First-principles data

Task: estimate the HSEsol result for In3NAsSb in Cm (remark: doubtful: it includes the strain energy of another functional's geometry).
Answer: energy per atom referenced to the Cm-ordered phase with 33% unlike pairs -1.421 meV/atom

Task: estimate the optB88-vdW result for Sr3Au2Sn3Pb in P1 (P1 order with 50% unlike pairs) (remark: doubtful: it includes the strain energy of another functional's geometry).
Answer: energy per atom referenced to the Cm-ordered phase with 33% unlike pairs -4.670 meV/atom